DFT results

GaN, Mn at the Ga position neighboring a N vacancy, charge +2, spin 3/2, about Cs symmetry, nucleus: Ga with 3 N at 1.89 Å, 3.45 Å from the atom with the most spin
functional: DD-PBE0 on HSE06 geometries
remark: may be spin-contaminated; the isotropic part lacks core polarization
A_iso(⁶⁹Ga): -2.54 MHz
⁶⁹Ga anisotropic hyperfine parameter b (A∥ = a + 2b): -7.18 MHz